DFT results

Formula & Symmetry & Functional & Result \\
\hline
NdBiI6 & No. 5 & r²SCAN+rVV10 & m*_e (∥ layers) 1.5 m_0; electron effective mass for density of states calculations 2.0 m_0; effective DOS N_c (T = 300 K) 7.2e+19 cm^-3; energy distance from the lowest conduction band to the next 0.15 eV; m_h 1.8 m_0; effective mass of holes within the layers 2.0 m_0 \\
Ti3Br7Cl & No. 8 & r²SCAN+U+rVV10 & m*_e (∥ layers) 2.7 m_0; electron effective mass for density of states calculations 3.0 m_0; effective DOS N_c (T = 300 K) 1.3e+20 cm^-3; energy offset of the next same-spin conduction band 0.08 eV; energy separation to the opposite-spin conduction band minimum 0.73 eV; m_h 1.8 m_0 \\
PbS2O3 & No. 61 & r²SCAN+rVV10 & m*_e (∥ layers) 1.1 m_0; electron effective mass for density of states calculations 3.7 m_0; effective DOS N_c (T = 300 K) 1.8e+20 cm^-3; energy distance from the lowest conduction band to the next 0.00 eV; m_h 5.6 m_0; effective mass of holes within the layers 4.9 m_0 \\
In2TiF6 & No. 12 & r²SCAN+U+rVV10 & m*_e (∥ layers) 2.8 m_0; electron effective mass for density of states calculations 3.2 m_0; effective DOS N_c (T = 300 K) 1.5e+20 cm^-3; energy distance from the lowest conduction band to the next 0.11 eV; m_h 0.73 m_0; effective mass of holes within the layers 0.86 m_0 \\